DFT results

1. hexagonal gallium mononitride, Ga vacancy neighboring a F atom occupying a N lattice site, charge +1, spin 1, about Cs symmetry, nucleus: Ga with 4 N at 1.93 to 1.95 Å, 1.93 Å from the atom with the most spin, mean of 2 alike: r2SCAN on HSE06 geometries (remark: the ground state is unsure; the isotropic part lacks core polarization; in a test radical the isotropic part was over 25% off the all-electron value) ⁶⁹Ga isotropic hyperfine coupling -51.2 MHz, axial hyperfine coupling constant b of ⁶⁹Ga (with A∥ = a + 2b) 0.56 MHz
2. β-Ga2O3 [C2/m], Co on Ga's site, charge +1, spin 1/2, on the Ga site with 6 O at a mean 2.00 Å, about Cs symmetry, nucleus: Ga with 6 O at 1.92 to 2.13 Å, 3.09 Å from the atom with the most spin, mean of 2 alike: PBEsol on HSE06 geometries (remark: the isotropic part lacks core polarization) ⁶⁹Ga isotropic hyperfine coupling 5.60 MHz, axial hyperfine coupling constant b of ⁶⁹Ga (with A∥ = a + 2b) 0.88 MHz
3. indium gallium zinc oxide (InGaZnO4) [P2/m, monoclinic], F interstitial neighboring an Al atom occupying a Ga lattice site, Ga and Zn ordered in rows, charge +2, spin 3/2, about C1 symmetry, nucleus: Ga with 5 O at 1.89 to 2.10 Å, 4.38 Å from the atom with the most spin: PBEsol on HSE06 geometries (remark: the isotropic part lacks core polarization) ⁶⁹Ga isotropic hyperfine coupling -23.2 MHz, axial hyperfine coupling constant b of ⁶⁹Ga (with A∥ = a + 2b) -0.32 MHz